PBEsol on HSE06 geometries gives a palladium-on-gallium substitution in monoclinic Ga2O3 (charge -1, spin 1, on the Ga site with 6 O at a mean 2.00 Å, about Cs symmetry) a total gallium spin population of 0.05 electrons, a total oxygen spin population of 0.69 electrons and a total palladium spin population of 1.26 electrons.

r²SCAN+rVV10 gives the etch step (*N)2(*NH)SiF + HCl(g) + NH3(g) → (*N)2SiClF···*NH2 + NH3(g) (HCl adding across the Si-N back bond (to *NH), with NH3 as the proton's relay) on β-Si3N4(0001) with 6.0 NH2 and 6.0 NH per nm² (1.50 nm² cell) (remark: this method missed its lab check on barriers; a higher saddle may lie on the way; a proton is already shared or passed in the adsorbed state; the saddle covers only a later part of the step) an E(TS) − E(adsorbed reactants) of 2.91 eV.

PBEsol ΔSCF on r²SCAN+rVV10 geometries gives an O atom (in a molecule with no bond to the surface; bonded to C and Ni; one of 4 alike) of intact adsorbed Ni(acac)2 on SiO2(101) (α-cristobalite, single SiOH: 4.9 nm⁻²) (at a coverage of 0.61/nm²) (remark: its lab check passed, but had no case like this) an O 1s core-level binding energy (CLBE, from the surface's pre-adsorption vacuum level, aligned to one measured peak) of 538.03 eV and an O 1s relative binding energy (substrate line set to zero) of 0.09 eV.

B3LYP-D4/C-PCM gives the aqueous cleavage of the Si-Si bond of Si(SiH3)F2-SiH3 (a cluster model of silicon) by HF2⁻ (6 further explicit waters, etchant at 1 mol/L, associative path) (remark: this method missed its lab check; rough, as its top isn't a saddle; B3LYP-D4 and ωB97M-V disagree, so the saddle may be misplaced) a ΔG at 25 °C from the lower to the upper of the two points defining the ωB97M-V barrier of 75.2 kJ/mol.

HSE06 predicts that polar orthorhombic (space group No. 29) Hf0.5Zr0.5O2 with Mg on 3.12% of cation sites, compensating V_O on 1.56% and uncompensated V_O on 1.56% of O sites (fully relaxed (zero stress), one Zr16Hf15MgO62 SQS realization, single ferroelectric domain, Voigt axes 1 ∥ long lattice vector and 3 ∥ P counted from fluorite) (remark: not checked against measurements) has a 33 component of the piezoelectric stress tensor e of -0.93 C/m², a 31 component of the piezoelectric stress tensor e of -1.05 C/m², a 32 component of the piezoelectric stress tensor e of -1.16 C/m², a 15 component of the piezoelectric stress tensor e of -0.06 C/m² and a 24 component of the piezoelectric stress tensor e of 0.83 C/m².

RPBE on rescaled PBEsol geometries gives the [11-2]-oriented open step edge on the (111) face of CoSi2 (fluorite structure, unreconstructed, single-layer step) (remark: not checked against measurements; not resolved from the numerical error) a step-step interaction coefficient A (energy per unit length A/w², terrace width w) of 385 meV Å.

r2SCAN predicts that a zirconium-on-gallium substitution in zincblende GaP [F-43m, #216] (M_tot = 0 μ_B at q = +1, M_tot = 1 μ_B at q = 0) has a mass-weighted lattice relaxation ΔQ between the +1 and 0 charge states of 1.08 amu^½ Å and a largest atom displacement on changing charge state, +1/0 of 0.04 Å.

PBEsol on HSE06 geometries gives an aluminum vacancy complexed with a zinc-on-aluminum substitution in 2H-AlN (charge -1, spin 3/2, about Cs symmetry, nucleus: Zn with 4 N at 1.97 to 2.03 Å, part of the defect, 1.97 Å from the atom with the most spin) (remark: the isotropic part lacks core polarization) an isotropic part of the zinc-67 hyperfine coupling of -5.96 MHz and a Zn-67 anisotropic HFCC A_dip (A∥ = A_iso + 2A_dip) of 1.34 MHz.